Simulation summary

LAK on r2SCAN geometries predicts that an In atom (neighbours O at 2.11, 2.13, 2.16 and 2.31 Å; nearest metal Zn at 2.77 Å; 2.84 Å from the defect) with the most spin in its sphere at an O vacancy (charge +1; the missing O was bonded to 2 In, 1 Ga and 1 Zn; nearest metals Ga at 1.9 Å, Zn at 2.4 Å, In at 2.7 Å, In at 2.8 Å and Zn at 3.4 Å) in a-InGaZnO₄ at a low density of 4.75 g/cm³ (remark: a learned potential made the glass; this form is never the stable one in HSE06) has a s-like net spin within the atom's PAW radius of 0.091 electrons, a p-electron spin moment of the atom within its PAW sphere of 0.073 electrons and a d-projected spin population within the atomic PAW sphere of 0.011 electrons.